Compound  Space group  System  Theory  Remark  Result  observed
LaAg3Al2  No. 65  -  HISS+SOC  -  DOS near E_F (about ±0.2 eV) 0.370 states/eV per atom  -
tin carbide  No. 136  uniaxial strain ∥ [001]: -0.5%  r2SCAN+D3(BJ)-ATM  -  min. optical phonon freq. at Γ (imag. as negative) 47.87 1/cm; mean high-frequency relative permittivity 8.757; zero-frequency electronic refractive index (directional average) 2.959  -
CoMn8  No. 139  -  PBEsol+DMFT  not the ground state  largest local d moment surviving at long times in the paramagnet 0.648 μ_B; largest instantaneous d-shell magnetic moment 2.123 μ_B; quasiparticle mass enhancement 1.764  -
epsilon-nickel nitride  -  -  BEEF-vdW  -  DOS near E_F (about ±0.2 eV) 0.650 states/eV per atom  -
TiCd2  P4/nmm  -  HSE06 hybrid DFT  -  theoretical band gap 0.00 eV  -
Cs3RbAuBr3  No. 38  -  DFT (PBEsol)  -  Voigt–Reuss–Hill shear modulus 5.61 GPa; E_VRH 14.57 GPa; ω_max(Γ) of the simulation cell 84.89 1/cm; mixing energy relative to Cs4AuBr3 and Rb4AuBr3 in the Cmmm structure 3.436 meV atom⁻¹; Poisson's ratio (Voigt–Reuss–Hill average) 0.300; polycrystalline longitudinal elastic wave velocity v_l 2.144 km/s  -
CsScS2  R-3m  -  r2SCAN meta-GGA  -  E_f -1.97 eV atom⁻¹  -
Ga3AlSb2As2  No. 42  -  r2SCAN meta-GGA  -  CBM effective mass 0.14 mₑ  -
AgIn2S3I  Cm  -  DFT-LDA  -  min. optical phonon freq. at Γ (imag. as negative) 21.94 1/cm  -
Ta2Nb3Mn  No. 166  -  MACE-MPA-0 (machine-learned potential)  without LO-TO splitting  top zone-centre optical mode 304 1/cm  -
Al2STe2  No. 44  -  HISS  without LO-TO splitting  top zone-centre optical mode 489 1/cm  -
Ga2AlB2N5  No. 8  -  r2SCAN meta-GGA  -  CBM effective mass 0.40 mₑ  -
VPbO2  No. 166  -  HSE06 hybrid DFT  -  DOS near E_F (about ±0.2 eV) 0.105 states/eV per atom; spin polarization around the Fermi energy 23.46 %; largest single-site spin moment (m_max) 1.700 μ_B  -
Cd2Mg2SeTe3  P3m1  -  r2SCAN meta-GGA  -  static dielectric constant 8.7  -
Be2AuGaSe4  I-42m  -  MACE-MPA-0+D3(BJ) (machine-learned potential)  -  Voigt–Reuss–Hill shear modulus 20.69 GPa; E_VRH 56.71 GPa; single-crystal elastic constant C11 88.00 GPa; single-crystal elastic constant C12 58.72 GPa; single-crystal elastic constant C13 65.26 GPa; single-crystal elastic constant C33 109.7 GPa  -
Co2NiAl  P4/mmm  -  PET-OMat-S (machine-learned potential)  doubtful: the cell and its end members may not have kept one structure  mixing energy relative to Ni3Al and Co3Al in the Pm-3m structure 8.461 meV atom⁻¹  -
RbLaSTe  R3m  -  HSE06 hybrid DFT  -  theoretical lowest direct band-gap energy E_dir 2.935 eV  -
CsCl-type MnRh  -  +1.6% equibiaxial strain in (110)  CHGNet 0.3.0 (machine-learned potential)  -  E(ε) − E(0) 2.718 meV atom⁻¹; average in-plane stress (tensile positive) 1.449 GPa  -
SrGeSO6  No. 149  -  r2SCAN+rVV10  -  E_f -1.90 eV atom⁻¹  -
Pd2AuSbSn  No. 156  -  r2SCAN-L  -  cell volume per atom 20.3 A^3/atom  -
FeRu3Al4  P4/mmm  on the lattice of FeNi3Al4  DFT (PBEsol)  -  DOS near E_F (about ±0.2 eV) 0.731 states/eV per atom; spin polarization around the Fermi energy -13.37 %; largest single-site spin moment (m_max) 0.517 μ_B  -
YScO2  No. 166  -  DFT (PBEsol)  -  density 4.212 g/cm3; average nearest-neighbor distance 2.068 Å; a 3.536 Å; unit-cell edge length c 18.12 Å; average Y-site bond length (6 nearest neighbors) 2.284 Å  -
Co2B  I4/mcm  -  AM05+SOC  -  net spin moment 0.64 μ_B/atom  saturation moment per atom 0.507 μB (Al2Cu type, bulk magnetic measurements)
AuSbO4  No. 82  -  mBJ  doubtful  CBM effective mass 2.53 mₑ  -
TiPtAuLi  I-4m2  on the lattice of TiPtAuCu  r2SCAN meta-GGA  without LO-TO splitting  top zone-centre optical mode 447 1/cm  -
CsNaLiTaS4  No. 82  P = 3 GPa  MACE-MPA-0 (machine-learned potential)  -  cell volume per atom 25.8 A^3/atom  -
BeCdSe2  No. 8  P = 0.5 GPa  r2SCAN meta-GGA  -  min. optical phonon freq. at Γ (imag. as negative) 39.00 1/cm; mean high-frequency relative permittivity 6.154; zero-frequency electronic refractive index (directional average) 2.481  -
Si5C  No. 156  -  MACE-MPA-0 (machine-learned potential)  -  cell volume per atom 17.0 A^3/atom  -
Cd2HgS2Te  No. 44  -  revTPSS  doubtful: the gap is so narrow that the bands may be inverted  hole effective mass (harmonic mean over directions) 0.096 mₑ  -
Hf3PtCu2  P4/mmm  -  r2SCAN meta-GGA  -  theoretical band gap 0.00 eV  -
ZrTaGa4Al6  No. 121  -  PET-OMat-S (machine-learned potential)  -  bulk modulus 87 GPa  -
WAl  No. 2  in the WPt lattice  r2SCAN+SOC  -  theoretical band gap 0.00 eV  -